DFT results

At the DFT (PBEsol) level, MnInSn (space group P4/mbm) shows a DOS near E_F (about ±0.4 eV) of 0.681 states/eV per atom, a spin polarization ratio near the Fermi energy of -27.46 % and a largest atomic spin magnetic moment of 2.351 μ_B. At the HISS level, the Cd(Ag) defect in RhAgTe4 (space group P2/m) (1 in 4) shows a DOS near E_F (about ±0.4 eV) of 0.254 states/eV per atom.